formula  space group  system  method  remark  result
beta-Ga2O3  C2/m  C on O's site next to Zr on Ga's site  HSE06  -  Eb for EF at midgap (positive means attraction) -1.26 eV; Eb for EF at the CBM (positive means attraction) 0.71 eV; Eb for neutral pair from neutral constituents (positive means attraction) 0.29 eV
monoclinic HfO2  P21/c  Si-for-Hf substitution paired with a Ta-for-Hf substitution  PBE0  some electrons of Si_Hf–Ta_Hf(-2) may be the host's own; some electrons of Si_Hf(-2) may be the host's own  Eb for Si_Hf[2-] + Ta_Hf[0] -> (Si_Hf-Ta_Hf)[2-] (positive means attraction) 0.11 eV
rutile SnO2  P42/mnm  Ga on Sn's site next to Sb on Sn's site  HSE06  -  Eb for Ga_Sn[1+] + Sb_Sn[1+] -> (Ga_Sn-Sb_Sn)[2+] (positive means attraction) -0.19 eV; Eb for Ga_Sn[0] + Sb_Sn[1+] -> (Ga_Sn-Sb_Sn)[1+] (positive means attraction) 0.15 eV; Eb for Ga_Sn[1-] + Sb_Sn[1+] -> (Ga_Sn-Sb_Sn)[0] (positive means attraction) 0.46 eV
rutile GeO2  P42/mnm  germanium–oxygen divacancy  r²SCAN  v_Ge–v_O can rearrange into a lower defect; v_Ge(-4) may not be converged; v_Ge can rearrange into a lower defect  Eb for V_Ge[4-] + V_O[2+] -> (V_Ge-V_O)[2-] (positive means attraction) 4.51 eV
monoclinic ZrO2  P21/c  vacancy of O next to a vacancy of Zr  HSE06  the host may rearrange around v_O–v_Zr(0); the host may rearrange around v_Zr(0); v_Zr can rearrange into a lower defect  Eb for neutral pair from neutral constituents (positive means attraction) 6.02 eV
wurtzite AlN  P63mc  C-for-N substitution paired with a Li-for-Al substitution  HSE06  C_N–Li_Al(+5) can rearrange into a lower defect; C_N–Li_Al(+5) may not be converged; C_N–Li_Al can rearrange into a lower defect; C_N(+5) may not be converged  Eb for EF at the VBM (positive means attraction) 5.71 eV
wurtzite GaN  P63mc  Ge-for-Ga substitution paired with a Mg-for-Ga substitution  HSE06  -  Eb for Ge_Ga[1+] + Mg_Ga[1-] -> (Ge_Ga-Mg_Ga)[0] (positive means attraction) 0.52 eV
alpha-Al2O3  R-3c  Ge-for-Al substitution paired with a Ti-for-Al substitution  PBE0  some electrons of Ge_Al(-3) may be the host's own  Eb for Ge_Al[3-] + Ti_Al[1-] -> (Ge_Al-Ti_Al)[4-] (positive means attraction) -0.44 eV
beta-Si3N4  -  Hf-for-Si substitution paired with a Si vacancy  HSE06  the host may rearrange around Hf_Si–v_Si(-1); Hf_Si–v_Si can rearrange into a lower defect; v_Si can rearrange into a lower defect  Eb for Hf_Si[0] + V_Si[1-] -> (Hf_Si-V_Si)[1-] (positive means attraction) 1.54 eV
α-quartz SiO2  P3221  Ge-for-Si substitution paired with a Ge-for-Si substitution  HSE06  -  Eb for Ge_Si[0] + Ge_Si[0] -> (Ge_Si-Ge_Si)[0] (positive means attraction) 0.01 eV
bixbyite In2O3  Ia-3  Sn on In's site next to interstitial F  PBE0  F_i can rearrange into a lower defect  Eb for Sn_In[1+] + F_i[1-] -> (Sn_In-F_i)[0] (positive means attraction) 0.45 eV
HfZrO4  Pc  Al on Hf's site next to W on Hf's site, an ordered alloy  HSE06  -  Eb for EF at midgap (positive means attraction) 0.75 eV; Eb for neutral pair from neutral constituents (positive means attraction) 2.85 eV
CuAu-I ordered In0.5Ga0.5As  P-4m2  Be-for-Ga substitution paired with a Te-for-As substitution, an ordered alloy  HSE06  -  Eb for Be_Ga[1-] + Te_As[1+] -> (Be_Ga-Te_As)[0] (positive means attraction) 0.44 eV
MgO  Fm-3m  Al on Mg's site next to Na on Mg's site  r²SCAN  -  Eb for Al_Mg[1+] + Na_Mg[1-] -> (Al_Mg-Na_Mg)[0] (positive means attraction) 0.42 eV
hexagonal BN  -  antisite N on the B sublattice paired with interstitial H  HSE06  -  Eb for EF at midgap (positive means attraction) 1.68 eV; Eb for neutral pair from neutral constituents (positive means attraction) 2.52 eV
zinc-blende Si0.5Ge0.5  -  As-for-Si substitution paired with a P-for-Ge substitution, an ordered alloy  HSE06  As_Si–P_Ge can rearrange into a lower defect  Eb for EF at midgap (positive means attraction) -0.50 eV; Eb for EF at the CBM (positive means attraction) 0.58 eV; Eb for neutral pair from neutral constituents (positive means attraction) 0.58 eV
4H-SiC  P63mc  Al-for-Si substitution paired with a Mg-for-Si substitution  HSE06  -  Eb for Al_Si[1-] + Mg_Si[1+] -> (Al_Si-Mg_Si)[0] (positive means attraction) 0.39 eV; Eb for Al_Si[1-] + Mg_Si[0] -> (Al_Si-Mg_Si)[1-] (positive means attraction) 0.06 eV; Eb for Al_Si[1-] + Mg_Si[1-] -> (Al_Si-Mg_Si)[2-] (positive means attraction) -0.28 eV; Eb for Al_Si[1-] + Mg_Si[2-] -> (Al_Si-Mg_Si)[3-] (positive means attraction) -0.95 eV
diamond-cubic Ge  -  substitutional C impurity paired with a substitutional Sn impurity  HSE06  -  Eb for C_Ge[0] + Sn_Ge[0] -> (C_Ge-Sn_Ge)[0] (positive means attraction) 0.32 eV
zinc-blende GaAs  F-43m  As on Ga's site next to Be on Ga's site  HSE06  -  Eb for EF at the VBM (positive means attraction) 0.57 eV; Eb for EF at midgap (positive means attraction) 0.38 eV; Eb for EF at the CBM (positive means attraction) 0.07 eV; Eb for neutral pair from neutral constituents (positive means attraction) 1.17 eV
InGaZnO4  P2/m  Li-for-Zn substitution paired with a Ga vacancy, an ordered alloy  HSE06  Li_Zn–v_Ga(-4) can rearrange into a lower defect; Li_Zn–v_Ga(-4) may not be converged; Li_Zn–v_Ga can rearrange into a lower defect; v_Ga can rearrange into a lower defect  Eb for Li_Zn[1-] + V_Ga[3-] -> (Li_Zn-V_Ga)[4-] (positive means attraction) -1.16 eV